Calculated properties

* CaZnGa (P-6m2, #187): r2SCAN volume per atom 21.1 Å^3/atom